Computed values

## trigonal ZrTa5C6 (space group P-3m1, no. 164), neutral C vacancy (V_C) (site 2 of 3), 36-atom cell
DFT-PBE results
mean outward shift of the defect site's first shell of neighbours: 0.108 Å
largest shift of a host atom: 0.117 Å

## monoclinic CuGaAsCl (space group Cc, no. 9)
DFT-PBE results
shear modulus (Hill average): 12.15 GPa
Young's modulus (Hill average): 31.14 GPa

## orthorhombic diruthenium phosphide (space group Pnma, no. 62), (010)-oriented surface, 3.8 Å film
DFT-PBE results
density of states within about 0.2 eV of the Fermi level: 1.255 states/eV per atom

## rock-salt ScS (space group Fm-3m), (110) surface, 7.3 Å film
DFT-PBE results
work function: 3.18 eV